First-principles data

AgCuGa in P3m1 by DFT-PBEsol → volume 14.7 Å³ per atom
rhombohedral ordered Sc0.5Ga0.5N in R-3m by DFT (r2SCAN) → volume 10.4 Å³ per atom
wurtzite BeS in P63mc by PET-OMat-S (machine-learned potential) → volume 14.5 Å³ per atom
zinc-blende AlP in F-43m by DFT (r2SCAN) → volume 20.5 Å³ per atom